Calculated properties

gaseous InMe(NEtMe), name: (ethylmethylamido)(methyl)indium
functional: binary-encounter-Bethe (BEB) theory on G0W0 levels//ωB97X-D3(BJ)
remark: not checked against measurements
total electron-impact ionization cross section at 8 eV: 0.163 Å²
total electron-impact ionization cross section at 10 eV: 0.938 Å²
total electron-impact ionization cross section at 12 eV: 1.84 Å²
total electron-impact ionization cross section at 15 eV: 3.94 Å²
total electron-impact ionization cross section at 20 eV: 8.27 Å²
total electron-impact ionization cross section at 30 eV: 14.3 Å²

cassiterite (tin(IV) oxide), Co at the Sn position, charge -1, spin 2, about D2h symmetry, nucleus: Sn with 6 O at 2.05 to 2.09 Å, 3.68 Å from the atom with the most spin, mean of 4 alike
functional: DD-PBE0 on HSE06 geometries
remark: the isotropic part lacks core polarization
isotropic ¹¹⁹Sn hyperfine coupling a: -3.13 MHz
axial ¹¹⁹Sn hyperfine coupling b (A∥ = a + 2b): -1.52 MHz

polar orthorhombic (Pca21) Hf0.5Zr0.5O2 with Ta on 12.5% of the cation sites and N on 6.25% of the anion sites, stress-free, one quasi-random Hf14Zr14Ta4O60N4 cell, uniform polarization reversal with oxygen crossing the cation planes, through Pbcm
functional: r2SCAN+rVV10
remark: not checked against measurements
switching barrier: 134.8 meV per formula unit
energy of the reversed state relative to the start, with the dopants left in place: 6.0 meV per formula unit
spontaneous polarization (half the charge switched along c): 67.2 μC/cm²

amorphous In-Ga oxide (In:Ga = 1:2), O atom (of a hydroxyl; neighbours In at 2.13 Å (which has 6 O), In at 2.19 Å (5 O), In at 2.30 Å (6 O); H at 1.000 Å; 1.0 Å from the defect) at interstitial H (charge +1; as a hydroxyl; nearest metals Ga at 2.5 Å, In at 2.6 Å, In at 2.6 Å, In at 2.9 Å and In at 2.9 Å)
functional: LAK with a full core hole on r2SCAN geometries
remark: such values missed their lab check; a learned potential made the glass; includes a lasting rearrangement of the glass
shift of the onset of the O K-edge absorption (relative to the same atom without the defect): 1.83 eV
shift of the centroid of the O K-edge absorption (relative to the same atom without the defect): 1.39 eV

wurtzite AlN [P63mc], Li on Al's site next to O on N's site, charge +1, spin 1, about Cs symmetry, nucleus: Al with 4 N at 1.87 to 1.92 Å, 1.92 Å from the atom with the most spin, mean of 2 alike
functional: HSE06 hybrid DFT
remark: the isotropic part lacks core polarization
principal ²⁷Al hyperfine value (smallest in size): -9.95 MHz
principal ²⁷Al hyperfine value (middle in size): -12.7 MHz
principal ²⁷Al hyperfine value (largest in size): -13.0 MHz

rocksalt zirconium(III) nitride, Pd at the Zr position
functional: GGA-PBEsol
remark: not checked against measurements
lowest principal value of the elastic dipole (positive if it expands the crystal): 2.3 eV
middle principal value of the elastic dipole (positive if it expands the crystal): 3.3 eV
highest principal value of the elastic dipole (positive if it expands the crystal): 6.1 eV

4H-SiC [P63mc], C on Si's site next to Sc on Si's site, 4H polytype, charge 0, spin 1/2, on the hexagonal site of Si and the quasi-cubic site of Si, about Cs symmetry
functional: PBEsol on HSE06 geometries
net spin on all the C atoms: 0.92 electrons
net spin on all the Sc atoms: 0.01 electrons
net spin on all the Si atoms: 0.07 electrons

gaseous InCp3, name: tris(cyclopentadienyl)indium
functional: binary-encounter-Bethe (BEB) theory on Hartree-Fock orbitals with an ωB97M-V threshold
remark: this method missed its lab check
peak total electron-impact ionization cross section: 36.7 Å²

H abstraction from the hfac ligand, Rh(hfac)(CO)2* → Rh(CF3C(O)CC(CF3)O)(CO)2* + H*, on NH-covered Rh(111) (5.7 nm⁻²), 1.57 nm² cell, hfac: hexafluoroacetylacetonate
functional: harmonic transition-state theory on rev-vdW-DF2
remark: this method missed its lab check on clean surfaces' barriers; the barrier may be too high, as the path starts above the reactants' lowest state; may be too fast, as any rise to the separated fragments isn't counted
log10 of the forward rate constant in s⁻¹ (200 °C): -7.0
log10 of the forward rate constant in s⁻¹ (300 °C): -3.6
log10 of the forward rate constant in s⁻¹ (400 °C): -1.2
log10 of the reaction probability per collision from the gas (300 °C, if the layer doesn't block it): 0.0

H interstitial defect near the Al2O3–Al0.25Ga0.75N(0001) interface, 4.6 Å from interface 2 into the amorphous Al2O3 layer, N-polar Al0.25Ga0.75N(000-1) in contact with a-Al2O3, +1 charge state bonded to 1 O, -1 charge state bonded to 2 Al
functional: HSE06 hybrid DFT
remark: one site in one model; this method missed its lab check
isotropic H-1 hyperfine coupling of the atom with the most spin (charge state 0): 1234.7 MHz

gaseous YO(OH), name: hydroxooxoyttrium
functional: binary-encounter-Bethe (BEB) theory on G0W0 levels//ωB97X-D3(BJ)
remark: not checked against measurements
total electron-impact ionization cross section at 70 eV: 9.93 Å²
total electron-impact ionization cross section at 100 eV: 9.79 Å²
total electron-impact ionization cross section at 200 eV: 8.00 Å²
total electron-impact ionization cross section at 500 eV: 4.82 Å²
total electron-impact ionization cross section at 1000 eV: 2.95 Å²

cobalt cluster (n = 3) on a bare alpha-phase MoO3(010) substrate, lowest-energy geometry found, no chemical reaction with the support
functional: GGA-PBEsol
remark: the same calculation in r2SCAN+rVV10 missed its lab check; an atom lies within the surface; may include a change of the surface itself; includes the cost of raising sunken adatoms to the surface
energy to detach one atom as an isolated adatom: -0.59 eV

process H2O + Zr(OH)(OSiH3)3 → SiH3(OH) + Zr(OH)2(OSiH3)2 in the aqueous phase, in pure water, 1 M undissociated molecules, continuum solvation only
functional: ωB97M-V/SMD//B3LYP-D4
remark: checked against only a few measurements
Gibbs energy of reaction at 25 °C: 18.8 kJ/mol
electronic energy of reaction: 31.9 kJ/mol

a shorted capacitor of polar (Pca21) HfO2 (111) between Ru(0001) electrodes, 6 cation planes thick, hcp Ru strained to fit the film, abrupt single-domain model, polarization counted from cubic fluorite, with 1 O removed for each outermost cation at its top interface, polarized away from the top interface
functional: RPBE on r2SCAN+rVV10 geometries
remark: not checked against measurements
out-of-plane electric field in the film (negative if it opposes the polarization): 2.7 MV/cm

the reaction Ir(acac)2* + H* → Ir(acac)* + Hacac* on Ir(100), Hacac: acetylacetone (enol), acac: acetylacetonate
functional: optB88-vdW//rev-vdW-DF2
remark: the same calculation in rev-vdW-DF2 missed its lab check; the saddle is only one stage's, and another may be higher; the barrier may be far too high, as the path may not begin at the reactant's lowest pose; DFT didn't follow the whole path; the saddle is mainly another motion than the bond's breaking
activation barrier from the separately adsorbed reactants: 1.89 eV

amorphous In-Ga-Zn oxide (In:Ga:Zn = 1:2:1), hydroxyl's H at interstitial H (charge -1; with two electrons trapped on metals)
functional: LAK on r2SCAN geometries
remark: such values missed their lab check, which had only other elements; a learned potential made the glass; some sites may ionize in a larger cell; most sites include a lasting rearrangement of the glass; most sites are probably less stable than at charge +1
size of the quadrupole coupling C_Q of ²H (mean over 33 sites): 0.251 MHz
size of the quadrupole coupling C_Q of ²H (lowest of 33 sites): 0.146 MHz
size of the quadrupole coupling C_Q of ²H (highest of 33 sites): 0.303 MHz
scatter (1σ) of the size of the quadrupole coupling C_Q of ²H (over 33 sites): 0.047 MHz
size of the quadrupole coupling C_Q of ²H (mean over the 4 sites where its O is bonded to 2 Ga): 0.277 MHz
size of the quadrupole coupling C_Q of ²H (mean over the 5 sites where its O is bonded to 1 Ga and 1 Zn): 0.264 MHz